Computed values

Within r2SCAN+U, Ba3Cu2PuO9 in C2/m, no. 12 is found to have a net magnetic moment μ of 0.00 μB per atom. Within r2SCAN+U, La2MnO5 in P2_1/c, no. 14 is found to have a distance to the convex hull of 0.0 meV per atom and a density ρ of 6.82 g/cc. La2Zn4SnGe3 in P-4m2, no. 115 was studied in r²SCAN, where its Zn–Ge nearest-neighbor distance equals 2.42 angstrom, its Zn–Sn nearest-neighbor distance equals 2.65 angstrom and its La–Zn nearest-neighbor distance equals 3.36 angstrom. Within r²SCAN, Ta3ZnC2 in P6_3/mmc, no. 194 is found to have a plasma energy of 3.18 eV, a √⟨v_F²⟩ of 3.62 ×10⁵ m/s, a resistivity–mean free path product (ρλ) of 19.0 ×10⁻¹⁶ Ω m², a smallest principal plasma frequency of 2.74 eV, a largest principal plasma frequency of 3.38 eV and a product of bulk resistivity and mean free path (ρ_0λ) along the optimal axis of 16.7 ×10⁻¹⁶ Ω m². Within r²SCAN, YRu2B2 in Fddd, no. 70 is found to have a Ru–B nearest-neighbor distance of 2.05 angstrom and an Y–B nearest-neighbor distance of 2.77 angstrom. CaNbSbO6 in P-31c, no. 163 was studied in r²SCAN, where its formation energy per atom equals -2.53 eV atom⁻¹. Within r²SCAN, Ti2Ni9Cu in P4/mmm, no. 123 is found to have a density of states at the Fermi level of 0.63 per eV per atom. BaMo3(BO3)4 in C2 was studied in r2SCAN+U, where its distance to the convex hull equals 66 meV per atom and its density ρ equals 4.77 g/cc.